First-principles data

BaGaN (space group P4/nmm)
functional: DFT (PBEsol)
density of states within about 0.2 eV of the Fermi level: 0.297 states/eV per atom
Drude plasma energy (mean over directions): 2.258 eV
Drude plasma energy (in the basal plane): 2.618 eV
Drude plasma energy (along c): 1.256 eV
resistivity times mean free path, ρλ (mean over directions): 41.31 10⁻¹⁶ Ω m²
resistivity times mean free path, ρλ (in the basal plane): 38.37 10⁻¹⁶ Ω m²

hexagonal Ru2Cu (space group P-6m2, #187)
functional: DFT (PBEsol)
density of states within about 0.2 eV of the Fermi level: 0.840 states/eV per atom
spin polarisation near the Fermi level: 0.36 %
largest spin moment on one atom: 0.344 μB

L10 VIr (space group P4/mmm, #123)
functional: HSE06 hybrid DFT
density of states within about 0.2 eV of the Fermi level: 0.771 states/eV per atom
mean Fermi velocity: 5.798 10⁵ m/s

BaAuGe (space group P-6m2)
functional: M06-SX
density of states within about 0.2 eV of the Fermi level: 0.520 states/eV per atom
mean Fermi velocity: 6.247 10⁵ m/s